LAK on r2SCAN geometries gives an O atom (bonded to 3 In and 1 Ga; 3.66 Å from the defect) at interstitial H (charge +1; as a hydroxyl; nearest metals In at 2.6 Å, Ga at 2.6 Å, In at 2.7 Å, Ga at 2.7 Å and Ga at 3.0 Å) in amorphous In-Ga-Zn-O (In:Ga:Zn = 2:2:1) (remark: such values missed their lab check; a learned potential made the glass) a ¹⁷O C_Q of 3.30 MHz.
LAK on r2SCAN geometries predicts that an O atom (bonded to 2 In and 1 Ga at 1.80 to 2.27 Å) in low-density amorphous structure of InGaZnO4 at 5.53 grams per cubic centimetre (quenched sample no. 4, free of defects) (remark: such values missed their lab check; a learned potential made the glass) has a ¹⁷O C_Q of 4.71 MHz.